According to ωB97X-D3(BJ), the proton-transfer transition state of the gas-phase ligand exchange HfI4 + CH3C(O)OH → Hf(CH3C(O)O)I3 + HI (on the singlet surface) has an absolute value of the imaginary frequency of 820 cm^-1 and an overall charge on the first reactant's atoms by Hirshfeld (stockholder) partitioning of -0.06 e. At the ωB97X-D3(BJ) level, the transition state of the gas-phase oxidative addition Pt(acac)2 + CH3OH → PtH(CH3O)(acac)2 (singlet path; acac: acetylacetonate) shows an absolute value of the imaginary frequency of 1291 cm^-1 and an overall charge on the first reactant's atoms by Hirshfeld (stockholder) partitioning of 0.08 e. At the ωB97X-D3(BJ) level, the transition state of the gas-phase addition MoO2(acac)2 + HI → MoO(acac)2(OH)I (singlet path; acac: acetylacetonate) shows an absolute value of the imaginary frequency of 142 cm^-1 and an overall charge on the first reactant's atoms by Hirshfeld (stockholder) partitioning of 0.36 e. At the ωB97X-D3(BJ) level, the transition state of the gas-phase protolysis WH2Cp2 + PH3 → WH2(PH2)Cp + CpH (singlet path, step 2 of 2) shows an absolute value of the imaginary frequency of 657 cm^-1, an internuclear distance R(W–H) of the additional bond between the two reactant fragments of 1.76 Å, a Mayer bond index of the additional W–H bond joining the two reactants of 0.64 and an overall charge on the first reactant's atoms by Hirshfeld (stockholder) partitioning of 0.21 e. At the ωB97X-D3(BJ) level, the transition state of the gas-phase ligand exchange Rh(acac)(cod) + SiH(CH3)3 → RhH(cod) + Si(CH3)3(OC(CH3)(CHC(CH3)(O))) (singlet path; acac: acetylacetonate, cod: 1,5-cyclooctadiene) shows an absolute value of the imaginary frequency of 116 cm^-1, an internuclear distance R(Rh–Si) of the additional bond between the two reactant fragments of 2.83 Å, a Mayer bond index of the additional Rh–Si bond joining the two reactants of 0.20 and an overall charge on the first reactant's atoms by Hirshfeld (stockholder) partitioning of 0.09 e. According to ωB97X-D3(BJ), the transition state of the gas-phase protolysis Pt(CH3)3Cp + HCOOH → Pt(HCOO)(CH3)3 + CpH (on the singlet surface) has an absolute value of the imaginary frequency of 1526 cm^-1 and an overall charge on the first reactant's atoms by Hirshfeld (stockholder) partitioning of 0.13 e. According to ωB97X-D3(BJ), the transition state for the gas-phase ligand-exchange reaction TaF5 + In(CH3)3 → Ta(CH3)F4 + In(CH3)2F (2-step reaction in the singlet state, step 2) has an absolute value of the imaginary frequency of 81 cm^-1 and an overall charge on the first reactant's atoms by Hirshfeld (stockholder) partitioning of -0.30 e. At the ωB97X-D3(BJ) level, the transition state of the gas-phase reaction CoCp2 + Si(OCH3)(OSiH3)3 → Co(CH3O)Cp + Si(OSiH3)3(cyclo[CHCHCHCHCH]) (quartet path; second reactant: a molecular model of a methoxy group; surface modeled: silica) (remark: another of the model's groups binds in the highest saddle, which may lie too low) shows an absolute value of the imaginary frequency of 130 cm^-1, an internuclear distance R(Co–O) of the additional bond between the two reactant fragments of 2.43 Å, a Mayer bond index of the additional Co–O bond joining the two reactants of 0.16, an internuclear distance R(C–Si) of the additional bond between the two reactant fragments of 2.61 Å, a Mayer bond index of the additional C–Si bond joining the two reactants of 0.25 and an overall charge on the first reactant's atoms by Hirshfeld (stockholder) partitioning of 0.06 e. According to ωB97X-D3(BJ), the transition state of the gas-phase oxidative addition IrCp + H2O → IrHCp(OH) (reaction path with spin multiplicity 3) has an absolute value of the imaginary frequency of 1303 cm^-1, an overall charge on the first reactant's atoms by Hirshfeld (stockholder) partitioning of 0.03 e and a net spin population on the first reactant fragment of 1.73. At the ωB97X-D3(BJ) level, the transition state for the gas-phase ligand-exchange reaction HfF4 + SnCl4 → HfClF3 + SnCl3F (2-step reaction in the singlet state, step 1) shows an absolute value of the imaginary frequency of 27 cm^-1 and an overall charge on the first reactant's atoms by Hirshfeld (stockholder) partitioning of -0.08 e. At the ωB97X-D3(BJ) level, the transition state for the gas-phase ligand-exchange reaction ReF6 + Zn(C2H5)2 → Re(C2H5)F5 + Zn(C2H5)F (doublet PES) shows an absolute value of the imaginary frequency of 117 cm^-1, an overall charge on the first reactant's atoms by Hirshfeld (stockholder) partitioning of -0.05 e and a net spin population on the first reactant fragment of 1.00. At the ωB97X-D3(BJ) level, the abstraction TS for CoCl2(g) + SiCl3(g) → CoCl(g) + SiCl4(g) (reaction path with spin multiplicity 3) shows an absolute value of the imaginary frequency of 49 cm^-1, an internuclear distance R(Co–Si) of the additional bond between the two reactant fragments of 2.33 Å, a Mayer bond index of the additional Co–Si bond joining the two reactants of 0.67, an overall charge on the first reactant's atoms by Hirshfeld (stockholder) partitioning of -0.11 e and a net spin population on the first reactant fragment of 2.20.